crystal & symmetry & case & theory & remark & result \\
\hline
hexagonal ZnNi$_6$Hf & P$\bar{6}$m2, #187 & - & DFT (r2SCAN) & - & average DOS within approximately ±0.4 eV of the Fermi level 0.827 states/eV per atom; spin polarisation near the Fermi level -31.74 %; VRH shear modulus G 59.48 GPa; modulus of elasticity (Hill average) 161.6 GPa; elastic stiffness constant C$_{11}$ 265.9 GPa; elastic stiffness constant C$_{12}$ 159.4 GPa \\
LaRhSn3 & I4mm & neutral B interstitial, 25-atom cell & r2SCAN+SOC & - & average DOS within approximately ±0.4 eV of the Fermi level 0.378 states/eV per atom \\
monoclinic IrLi$_2$I$_2$Br$_4$ & C2/m, #12 & - & r2SCAN+D3(BJ) & doubtful: the cells may be in different spin or electronic states, so their differences needn't come from the stated change & average DOS within approximately ±0.4 eV of the Fermi level 0.542 states/eV per atom; energy of mixing ΔE$_{mix}$ (reference states: Li$_2$IrBr$_6$ and Li$_2$IrI$_6$, both in space group P$\bar{3}$1m) -1.711 meV per atom \\
Sc4Ru7Ge6 & Im-3m & Ir substituting for Ru (6-fold site), 1 in 14 & MVS & - & average DOS within approximately ±0.4 eV of the Fermi level 0.679 states/eV per atom \\